Calculated properties

crystal & system & theory & remark & result \\
\hline
bond-breaking step Al(CH₃)Cl₂* → AlCl₂* + CH₃* on η2-CuAl(001) (b < c < a) terminated in Al/Cu & - & r2SCAN+rVV10//rev-vdW-DF2 & the same calculation in rev-vdW-DF2 missed its lab check & activation energy (Ea) relative to the adsorbed reactant state 0.74 eV; TS energy vs. gas-phase reactant -1.49 eV \\
reaction tmeda* → CH3N(CH2)CH2CH2N(CH3)CH3* + H* on Al-terminated Ni2Al3(10-11) & tmeda: tetramethylethylenediamine & RPBE//rev-vdW-DF2 & - & activation energy (Ea) relative to the adsorbed reactant state 1.40 eV; TS energy vs. gas-phase reactant 1.21 eV \\
Ni(CH₂CHCH₂)₂* dissociating to Ni(CH₂CHCH₂)(CH₂CCH₂)* and H* on δ-Ni₂Si(100) (b < a < c), Ni-terminated and precovered with 22.9 Ni/nm² & 1.05 nm² of surface per periodic cell & optB88-vdW//rev-vdW-DF2 & the same calculation in rev-vdW-DF2 missed its lab check on clean surfaces' barriers; close to its periodic image, so may depend on the cell's size; an adsorbed state may be short-lived; the program warned about an electronic state; only an estimate, as no saddle converged & activation energy (Ea) relative to the adsorbed reactant state 1.10 eV \\
reaction Ir(C2H4)2(Cp)* → Ir(C2H4)(Cp)* + C2H4* on Ir(111) precovered with 1.9 (Cp) per nm² & 1.61 nm² of surface per periodic cell & rev-vdW-DF2 & this method missed its lab check on clean surfaces' barriers; the layer has a lower arrangement that the search missed; the barrier may be too high, as the path starts above the reactants' lowest state & activation energy (Ea) relative to the adsorbed reactant state 1.35 eV; TS energy vs. gas-phase reactant 0.35 eV \\
reaction Mo(CH2CHCH2)Cp(CO)2* → Mo(CH2CHCH2)(CO)2* + (Cp)* on Mo(321) precovered with 10.8 H per nm² & 1.67 nm² of surface per periodic cell & optB88-vdW//rev-vdW-DF2 & the same calculation in rev-vdW-DF2 missed its lab check on clean surfaces' barriers; an adsorbate's ring lies on the surface, and has nearly left its metal; the barrier may be too high, as the path starts above the reactants' lowest state & activation energy (Ea) relative to the adsorbed reactant state 0.26 eV \\
reaction Si2Cl6* → 2 SiCl3* on Ni/Si-terminated NiSi(111) precovered with 1.9 dmap per nm² & 1.54 nm² cell, dmap: 1-dimethylamino-2-propoxide & optB88-vdW//rev-vdW-DF2 & the same calculation in rev-vdW-DF2 missed its lab check on clean surfaces' barriers; the layer has a lower arrangement that the search missed; only an estimate, as no saddle converged & activation energy (Ea) relative to the adsorbed reactant state 1.21 eV; TS energy vs. gas-phase reactant 0.41 eV \\
reaction Ru(hfac)2(CO)2* → Ru(CF3C(O)CC(CF3)O)(hfac)(CO)2* + H* on Ru(0001) precovered with 13.2 Al per nm² & 1.59 nm² cell, hfac: hexafluoroacetylacetonate & r2SCAN+rVV10//rev-vdW-DF2 & the same calculation in rev-vdW-DF2 missed its lab check on clean surfaces' barriers; the surface itself rearranges; an adsorbed state may be short-lived; the barrier may be too high, as the path starts above the reactants' lowest state; the layer rearranges into a higher form than its reference, and a lower one may exist; the search may have missed a lower arrangement of the layer & activation energy (Ea) relative to the adsorbed reactant state 1.62 eV \\
reaction Ti(N(CH3)2)Cl* → TiCl* + N(CH3)2* on Si/Ti-terminated C54-TiSi2(131) (axes a < b < c) & - & optB88-vdW//rev-vdW-DF2 & the same calculation in rev-vdW-DF2 missed its lab check; the saddle has no imaginary mode on a rigid slab & activation energy (Ea) relative to the adsorbed reactant state 1.36 eV \\
reaction Rh(cyclo[CH2CHCHCHCHCH])(EtCp)* → Rh(EtCp)* + cyclo[CH2CHCHCHCHCH]* on Rh(100) & - & r2SCAN+rVV10//rev-vdW-DF2 & the same calculation in rev-vdW-DF2 missed its lab check; an adsorbate's ring lies on the surface, and has nearly left its metal; the barrier may be far too high, as the path may not begin at the reactant's lowest pose & activation energy (Ea) relative to the adsorbed reactant state 0.89 eV \\
reaction Al(N(CH3)2)2Cl* → Al(N(CH3)2)Cl* + N(CH3)2* on Al-terminated D023-ZrAl3(110) & - & rev-vdW-DF2 & this method missed its lab check & activation energy (Ea) relative to the adsorbed reactant state 0.68 eV; TS energy vs. gas-phase reactant -2.33 eV \\
the reaction cyclo[CH(SiH3)CHCHCHCH]* → cyclo[CH(SiH2)CHCHCHCH]* + H* on Si-terminated ZrSi2(021) (axes c < a < b) & - & rev-vdW-DF2 & this method missed its lab check; the barrier may be too low, as DFT didn't follow the whole path & activation energy (Ea) relative to the adsorbed reactant state 0.52 eV; TS energy vs. gas-phase reactant -0.83 eV \\
SiH₄* → SiH₃* + H* over Si-terminated tetragonal MoSi₂(112) in the presence of 9.7 CO per nm² & 1.24 nm² of surface per periodic cell & r2SCAN+rVV10//rev-vdW-DF2 & the same calculation in rev-vdW-DF2 missed its lab check on clean surfaces' barriers; the surface itself rearranges; an adsorbed state may be short-lived; the layer has a lower arrangement that the search missed; may include a further rebuilding of the surface; the top lies below the separated reactants or products & activation energy (Ea) relative to the adsorbed reactant state 1.02 eV \\